DFT results

According to r2SCAN, the manganese-vacancy pair (Mn(Ga)–V(N)) in GaN (net magnetization 5 μB (q = 0), 4 μB (q = -1)) (remark: such barriers missed their lab check, and real ones can be far lower) has a classical barrier for electron capture at charge state 0 (configuration-coordinate diagram) of 0.14 eV, a Marcus barrier for electron capture in charge state 0 of 0.14 eV, a classical hole capture barrier at charge -1 from the configuration coordinate diagram of 1.25 eV and a ΔEb for h⁺ capture (Marcus), initial charge state -1 of 1.02 eV. At the r2SCAN level, an O atom (bonded to 3 Ga; 3.39 Å from the defect) at interstitial H (charge +1; as a hydroxyl; nearest metals Ga at 2.3 Å, Ga at 2.4 Å, Ga at 2.5 Å, Ga at 2.6 Å and Ga at 3.4 Å) in amorphous Ga-Zn oxide (Ga:Zn = 5:1) (remark: not checked against measurements; a learned potential made the glass; includes a lasting rearrangement of the glass; without the cell's charged background, about 0.2 eV higher per unit of positive charge; with the core hole its sign may differ) shows an O 1s BE shift (initial state only) vs. mean O BE of the defect-free film of 0.03 eV and an initial-state O 1s core-level binding energy shift relative to the same atom in the defect-free structure of 0.17 eV. According to DD-PBE0 on HSE06 geometries, silicon-site cobalt in zinc-blende CSi (3C polytype, charge -2, spin 3/2, about Td symmetry, nucleus: C with 4 Si at 1.87 to 1.90 Å, 3.61 Å from the atom with the most spin, mean of 12 alike) has an isotropic HFCC for ¹³C of -0.11 MHz, a dipolar ¹³C hyperfine coupling constant T (A∥ = a_iso + 2T) of 0.32 MHz and a net unpaired spin inside the atomic Voronoi polyhedron of 0.003 electrons. At the harmonic transition-state theory on optB88-vdW//rev-vdW-DF2 level, the reaction NiCp(NO)* → Ni(Cp)* + NO* on Al/Ni-terminated NiAl(110) precovered with 3.0 (Cp) per nm² (1.64 nm² cell) (remark: the same calculation in rev-vdW-DF2 missed its lab check on clean surfaces' barriers; any barrier to entering the layer is left out; may be too fast, as any rise to the separated fragments isn't counted) shows a common logarithm of the reaction probability per surface collision from the gas phase at 300 °C, layer blocking not included of 0.0. At the BEEF-vdW on rev-vdW-DF2 geometries level, an ordered monolayer of the carboxylic acid C13H23F3O2 (R-COOH → RCOO* + ½ H2, R = 12,12,12-trifluorododecyl) on bare Ir(111) substrate (remark: this kind of calculation missed its lab check) shows a grafting density σ with minimum energy per molecule (σ = 3.14, 3.93 or 4.49) of 3.14 molecules/nm². At the RPBE//rev-vdW-DF2 level, Mo5Si3 deposition via 5 MoI4(g) + 8 SiH3CH3(g) → Mo5Si3(s) + 5 SiI4(g) + 8 H2(g) + 8 CH4(g) (remark: this method missed its lab check, putting depositions too far uphill) shows a ZPE-uncorrected reaction energy (electronic energies only) of -11.62 eV, a Gibbs free energy change at 200 °C for gaseous reactants and products each at 1 bar of -14.28 eV, a Gibbs free energy change at 300 °C for gaseous reactants and products each at 1 bar of -14.86 eV and a Gibbs free energy change at 400 °C for gaseous reactants and products each at 1 bar of -15.43 eV. At the RPBE//r²SCAN+rVV10 level, the reaction O-GeMe3* + O3 → O-GeMe2(OOOMe)* (oxidant's insertion; following O-H* + GeMe4 → O-GeMe3* + CH4; the grafted Ge is bonded to one O of the surface) on α-cristobalite SiO2(101) surface with a single-silanol density of 4.9 nm⁻² (lateral cell area of 1.63 nm²) (remark: not checked against measurements) shows an E_ads before reaction (negative = bound) of 0.12 eV, a reaction energy ΔE, separated reactants → product of -1.52 eV and an E(product, best site found) − E(separated reactants) of -1.92 eV. According to HSE06+D3(BJ), an O vacancy with added N near the interface of amorphous Al2O3 on monolayer WSe2 (1.7 Å into the amorphous Al2O3 from interface 1) (remark: one site in one model) has a total spin magnetic moment (q = -1) of 0.00 μ_B, a minimum bond length at the N atom (N–Al bond), charge state -1 of 1.750 Å and an IAO charge of the N atom, charge state -1 of -1.16 e. At the HISS level, a Ga vacancy in the interface region of an Al2O3 overlayer on Ga-terminated GaAs(001) (0.1 Å into the GaAs from interface 1, the upper cation-terminated (001) face of GaAs against Al2O3, site bonded to 2 As + 3 O) (remark: one site in one model; a metastable level in HSE06; includes a wider rearrangement of the stack; not converged with the cell's size; the same calculation in HSE06 missed its lab check) shows a thermodynamic charge transition level ε(0/-1) referenced to the GaAs valence band maximum of 0.29 eV, a thermodynamic charge transition level ε(-1/-2) referenced to the GaAs valence band maximum of 0.92 eV and a thermodynamic charge transition level ε(-2/-3) referenced to the GaAs valence band maximum of 0.71 eV. At the r²SCAN+rVV10 level, the reaction Cl(g) → Cl(surface) on initially bare Pd(100), after adsorbing 6.6 Cl per nm² (1.21 nm² cell) (remark: this method missed its lab check; its electronic state is in doubt; r2SCAN+rVV10's magnetism here may be an artefact) shows a ΔEr averaged over coverage from 0 to this value of -3.42 eV. At the HSE06 level, the phosphorus-hydrogen pair (P(Si)–H(i)) in O4SiZr (I41/amd, #141) (ground-state configuration in each charge state) (remark: not checked against measurements) shows a lowest principal elastic dipole moment at charge 0 (positive sign: defect expands the lattice) of -3.5 eV, an intermediate eigenvalue of the elastic dipole tensor in charge state 0 (positive for lattice expansion) of 0.7 eV and a largest eigenvalue of the defect force-dipole tensor at charge 0 (positive when the defect expands the lattice) of 3.8 eV. At the r2SCAN level, an O vacancy with added F near the interface of amorphous HfO2 on amorphous Al2O3 (0.9 Å into the amorphous HfO2 from interface 1) (remark: one site in one model; not checked against measurements) shows a binding energy relative to interstitial F 5.2 Å into amorphous HfO2, bound positive, Fermi level at the amorphous HfO2 conduction band edge of -1.50 eV. At the LAK with a full core hole on r²SCAN geometries level, an O atom (neighbours In at 2.07 Å (which has 5 O), In at 2.09 Å (5 O), In at 2.12 Å (5 O)) in In-Zn-O in the amorphous phase (In:Zn at. ratio 5:1) (quenched structure 7, no defects, broadening of 1 eV, energy axis shifted so the ZnO peak matches experiment) (remark: not checked against measurements; a learned potential made the glass) shows a σ_peak (O K-edge absorption, 1st of 3 peaks) of 0.74 Mb, a maximum cross-section σ_max of O K-edge absorption peak 2 of 3 of 0.85 Mb and a photoabsorption cross-section σ at the 3rd of 3 O K-edge peaks of 0.91 Mb. At the LAK on r²SCAN geometries level, a Zn atom (bonded to 4 O; 3.91 Å from the defect) at an O vacancy holding one H (charge +1; as H on metal; the missing O was bonded to 2 Ga and 1 Zn; nearest metals Ga at 1.8 Å, Zn at 2.0 Å, Ga at 2.8 Å, Ga at 3.5 Å and Ga at 3.6 Å) in amorphous Ga-Zn oxide (Ga:Zn = 1:1) (remark: such values missed their lab check; a learned potential made the glass; the sign means little, as η is near 1) shows a ⁶⁷Zn quadrupolar coupling constant C_Q of 16.5 MHz. At the r²SCAN on HSE06 geometries level, the silicon-titanium pair (Si(N)–Ti(Si)) in beta-N4Si3 (P63/m, #176) (charge +2, spin 3/2, on the N site with 3 Si at a mean 1.74 Å, about Cs symmetry, nucleus: Si with 4 N at 1.71 to 1.78 Å, 3.09 Å from the atom with the most spin, mean of 2 alike) (remark: the ground state is unsure; the isotropic part lacks core polarization) shows a ²⁹Si Fermi contact term of -6.29 MHz and a ²⁹Si dipolar hyperfine coupling T (A∥ = a_iso + 2T) of -0.39 MHz. According to HSE06-D3(BJ) on r²SCAN+rVV10 geometries, a bilayer of GaSe-type GaInS2 (S-Ga-In-S from the bottom) on SnS2 in AbC AccA stacking (atomic planes listed from the bottom, A/B/C for anions, layers strained to share one in-plane unit cell) (remark: not checked against measurements) has a potential step ΔV (upper minus lower vacuum) of -429.1 mV. According to HSE06, O-vacancy defect near the interface between HfO2 and GaN(0001) (3.7 Å into amorphous HfO2 from interface 1 (Ga face, (0001), of GaN), site bonded to 3 Hf) (remark: one site in one model; this method missed its lab check) has an isotropic 177Hf hyperfine parameter at the most spin-polarized atom in charge state +1 of 195.5 MHz. According to PBEsol, molybdenum substituting for copper at the coincidence interface between Al-terminated θ-CuAl2(001) and O-terminated α-quartz SiO2(0001) (Γ = 1/1.08 atoms/nm², 3:5 interface supercell, twisted by 15°, SiO2 lattice strained 3.5% and -0.4%) (remark: the same calculation in r2SCAN missed its lab check; an idealized interface, with no sites tried inside the SiO2; the partner has distorted; the conductor would break within itself first; the fracture surfaces are metastable; the bare oxygen-rich face may have a lower form) has a Rice-Wang change in work of separation per solute atom, solute on the CuAl2 fracture surface (negative if embrittling) of 0.71 eV. At the DD-r²SCAN level, Cl on As's site in zinc-blende GaAs (F-43m) (net spin 1 μB at charge +1 and 0 μB at charge 0) (remark: one charge is never the lowest (negative U)) shows a (0/+1) thermodynamic transition level above the valence band edge of 0.97 eV and a (0/+1) thermodynamic transition level below the conduction band edge of 0.38 eV. At the optB88-vdW//rev-vdW-DF2 level, bond cleavage in CH3OH* yielding CH2OH* and H* on the (110) facet of Mo after preadsorption of 2.3 C5H4Et per nm² (lateral cell area: 1.75 nm²) (remark: the same calculation in rev-vdW-DF2 missed its lab check on clean surfaces' barriers; any barrier to entering the layer is left out) shows a transition-state level on the energy profile, with the gas-phase reactant as zero of 0.26 eV. At the r2SCAN level, W_Ti-doped TiO2 anatase (I41/amd) at 6.25% Ti-site occupancy (1.8×10^21 cm^-3) (without spin-orbit coupling, periodic arrangement of neutral dopant atoms, undoped bulk r2SCAN cell dimensions) (remark: not checked against measurements) shows a Fermi level relative to the conduction band minimum in the rigid-band model of the undoped host with the same number of electrons of 0.611 eV and a density of states at the Fermi energy for a rigid-band model of the pristine host with equal electron density of 1.5e+22 per eV per cm³. According to optB88-vdW on rev-vdW-DF2 geometries, an ordered monolayer of the carboxylic acid C12H25NO2 (R-COOH → RCOO* + H*, R = 11-aminoundecyl, H* on a surface anion) on bare AlN(10-10) (remark: not checked against measurements; a small difference, which magnifies errors) has a ΔE per added molecule (2.59 → 3.24 molecules/nm², ΔE < 0 favorable) of -6.2 eV and a ΔE per added molecule (3.24 → 4.32 molecules/nm², ΔE < 0 favorable) of -3.8 eV. At the r2SCAN level, an O atom (bonded to 1 Ga and 2 Zn; to 1 Ga and 3 Zn without the defect; 3.93 Å from the defect) at interstitial H (charge -1; as a hydroxyl; nearest metals Ga at 2.4 Å, Ga at 2.5 Å, Zn at 2.8 Å, Ga at 2.8 Å and Zn at 3.3 Å) in Ga-Zn-O in the amorphous phase (Ga:Zn at. ratio 1:2) (remark: not checked against measurements; a learned potential made the glass; it may ionize in a larger cell; metals trap two of the electrons, and in HSE06 such forms are almost never as stable as charge +1; includes a lasting rearrangement of the glass; without the cell's charged background, about 0.2 eV higher per unit of positive charge; with the core hole its sign may differ) shows an O 1s BE shift (initial state only) vs. mean O BE of the defect-free film of -0.33 eV and an initial-state O 1s core-level binding energy shift relative to the same atom in the defect-free structure of -0.12 eV. According to harmonic transition-state theory on r²SCAN+rVV10//rev-vdW-DF2, the elementary step CH3CHCH2* → CH3CCH2* + H* on the Al/Cu-terminated η2-CuAl(001) surface, with cell axes ordered b < c < a (remark: the same calculation in rev-vdW-DF2 missed its lab check on barriers) has a log10 k_fwd (s⁻¹) at 200 °C of 1.1, a log10 k_fwd (s⁻¹) at 300 °C of 3.3, a log10 k_fwd (s⁻¹) at 400 °C of 4.8, a log10(k_rev/s⁻¹) at 300 °C, per site at unit coverages of 7.9 and a log₁₀ of the surface reaction probability per collision from the gas phase at 300 °C of -3.7. At the PBEsol level, boron diffusing along a symmetric Σ3 (112)[1-10] tilt boundary in FCC rhodium (remark: the same calculation in r2SCAN missed its lab check) shows an interstitial B migration energy along [1-10] of 1.18 eV and an interstitial B migration energy along [11-1] of 2.89 eV. At the rev-vdW-DF2 level, Si2Cl6* → 2 SiCl3* on Cl-precovered, Si-terminated CoSi2(111) (8.1 Cl nm⁻²) (lateral cell area: 1.12 nm²) (remark: this method missed its lab check on clean surfaces' barriers; the surface itself rearranges; the barrier may be too high, as the path starts above the reactants' lowest state; the layer rearranges into a higher form than its reference, and a lower one may exist; only an estimate, as no saddle converged; further bonds break past the saddle) shows a transition-state energy relative to the adsorbed reactant of 5.71 eV. According to HSE06 on r²SCAN+rVV10 geometries, bilayer GaS (parallel, AbbA BccB stacking) (under -2% biaxial strain, stacking listed bottom to top, anions in uppercase) (remark: not checked against measurements) has an interlayer electrostatic potential difference (top minus bottom, averaged over each layer's atoms) of -9.3 mV. At the transition-state theory on RPBE//r²SCAN+rVV10 level, the reaction HfCl4 → HfCl3* + Cl* (dissociative adsorption) on non-crystalline HfO2 with an adsorbate-free surface (lateral cell size 1.19 nm²) (remark: r2SCAN+rVV10 missed its lab check on barriers; a higher saddle may lie on the way; a lower path may exist; one patch of a glass that a learned potential made) shows a base-10 logarithm of the forward reaction rate constant (s⁻¹) from the adsorbed complex at 100 °C of -5.8, a base-10 logarithm of the forward reaction rate constant (s⁻¹) from the adsorbed complex at 200 °C of -2.0, a base-10 logarithm of the forward reaction rate constant (s⁻¹) from the adsorbed complex at 300 °C of 0.6 and a base-10 logarithm of the forward reaction rate constant (s⁻¹) from the adsorbed complex at 400 °C of 2.3. According to r²SCAN on HSE06 geometries, the carbon-tin pair (C(O)–Sn(Ga)) in β-Ga2O3 (charge 0, spin 1/2, on the Ga site with 6 O at a mean 2.00 Å and the O site with 3 Ga at a mean 1.87 Å, about Cs symmetry, nucleus: O with 3 Ga at 1.84 to 1.96 Å, 2.75 Å from the atom with the most spin) (remark: this charge is never the stable one; in a test radical the isotropic part was over 25% off the all-electron value) has a ¹⁷O A_iso of -33.7 MHz and a ¹⁷O dipolar hyperfine coupling T (A∥ = a_iso + 2T) of -8.25 MHz. According to RPBE on r²SCAN geometries, tungsten-site gold in CW (P-6m2, #187) (remark: not checked against measurements) has a defect formation energy of dissolved Au, chemical potentials fixed by bulk Au and bulk W of 5.39 eV. At the optB86b-vdW on r²SCAN geometries level, tungsten diffusing by the vacancy mechanism in CMo (P-6m2, #187) (substitutional on the Mo site, paired with V_Mo) (remark: not checked against measurements) shows a solute–vacancy binding energy (positive = attractive) of 0.01 eV. At the r²SCAN+rVV10 level, a freestanding (101)-oriented tetragonal ZrO2 (P42/nmc) thin film with a thickness of 6 cation layers (bare, 1 Nb_Zr + 1 N_O per 45 Å² cell in the top cation layer, hkl on a = 3.6, b = 3.6, c = 5.2 Å) (remark: this method missed its lab check) shows a segregation energy relative to the film centre, negative if favourable of -0.237 eV per Nb.